Computed values

Task: estimate the DFT (r2SCAN) result for Ag2TlFeS4 [I-4].
Answer: heat of formation -0.30 eV/atom

Q: What does DFT (r2SCAN) give for a sheet of NbMoTe4?
A: The heat of formation is -0.38 eV/atom.

Q: What does DFT (PBEsol) give for NbMoMgC [P-3m1]?
A: The heat of formation is -0.17 eV/atom.

Task: estimate the MACE-MPA-0 (machine-learned potential) result for Sc3CoPt2 [P4/mmm].
Answer: heat of formation -0.95 eV/atom

Q: What does DFT (r2SCAN) give for Ga4BAs3Sb2 [Cm]?
A: The heat of formation is -0.21 eV/atom.

Q: What does PET-OMat-S (machine-learned potential) give for Zr4WMn5 [P4/mmm]?
A: The heat of formation is -0.07 eV/atom.

Task: estimate the WC result for VMoF6 [R-3] (remark: doubtful: it includes the strain energy of another functional's geometry).
Answer: heat of formation -2.50 eV/atom

Q: What does DFT (LDA) give for CoNi7B4 [Cmm2] (remark: doubtful: it includes the strain energy of another functional's geometry)?
A: The heat of formation is -0.38 eV/atom.

Q: What does SCAN give for Sn3Zn3Se5Te [P3m1]?
A: The heat of formation is -0.39 eV/atom.

Q: What does hybrid DFT (HSE06) give for SnReSe4 [C2/m] (remark: doubtful: it includes the strain energy of another functional's geometry)?
A: The heat of formation is -0.24 eV/atom.

Q: What does DFT (r2SCAN) give for Ta2S5 [Cmmm]?
A: The heat of formation is -0.76 eV/atom.

Task: estimate the SOGGA result for Ti6AlSnC2 [Fm-3m].
Answer: heat of formation -0.67 eV/atom

Q: What does DFT (PBEsol) give for Mg3Au4Ga [P4/mmm]?
A: The heat of formation is -0.49 eV/atom.

Task: estimate the hybrid DFT (HSE06) result for ZrTe [Fm-3m].
Answer: heat of formation -0.59 eV/atom

Task: estimate the rVV10 result for HfTiTe4 [P2/c].
Answer: heat of formation -0.70 eV/atom

Q: What does MS0 give for Al3NiRh [P3m1]?
A: The heat of formation is -0.77 eV/atom.

Task: estimate the MACE-MPA-0 (machine-learned potential) result for CrPt6P [P4/mmm].
Answer: heat of formation -0.09 eV/atom

Task: estimate the GAM result for Cd6Mg2Se5Te3 [P3m1].
Answer: heat of formation -0.51 eV/atom

Q: What does DFT (r2SCAN) give for Sc3TiO [Pm-3m] (remark: not the ground state)?
A: The heat of formation is -1.24 eV/atom.

Q: What does DFT (PBEsol) give for V2Os [P-3m1]?
A: The heat of formation is -0.31 eV/atom.

Task: estimate the r2SCAN-L result for Hf5RhNi4 [P4/mmm] (remark: doubtful: it includes the strain energy of another functional's geometry).
Answer: heat of formation -0.49 eV/atom

Task: estimate the TM result for ZrHf4Co [P4/mmm] (remark: doubtful: it includes the strain energy of another functional's geometry).
Answer: heat of formation -0.09 eV/atom

Task: estimate the hybrid DFT (HSE06) result for ZrV2C2 [Immm].
Answer: heat of formation -0.81 eV/atom

Q: What does RPA@r2SCAN give for Rb2LiAuH6 [I4/mmm] (remark: doubtful: it includes the strain energy of another functional's geometry)?
A: The heat of formation is -0.16 eV/atom.

Q: What does DFT (PBEsol) give for Mn2V2O7 [C2/c]?
A: The heat of formation is -2.08 eV/atom.

Q: What does DFT (r2SCAN) give for Ag2ZnSiS2Te2 [C2]?
A: The heat of formation is -0.34 eV/atom.

Q: What does DFT (PBEsol) give for MgGa2SSe3 [P1]?
A: The heat of formation is -0.80 eV/atom.

Task: estimate the MACE-MPA-0 (machine-learned potential) result for Sr4Rh2Au2CN [I4/mmm].
Answer: heat of formation -0.49 eV/atom

Q: What does DFT (r2SCAN) give for Mg3CdHfO6 [R3m]?
A: The heat of formation is -2.50 eV/atom.

Q: What does DFT (r2SCAN) give for CoNi5Ir [I4mm]?
A: The heat of formation is 0.05 eV/atom.

Q: What does LAK give for HfPtSSe3 [Pm] (remark: doubtful: it includes the strain energy of another functional's geometry)?
A: The heat of formation is -0.91 eV/atom.

Task: estimate the PET-OMat-S (machine-learned potential) result for Pt6NiBi [P4/mmm].
Answer: heat of formation -0.02 eV/atom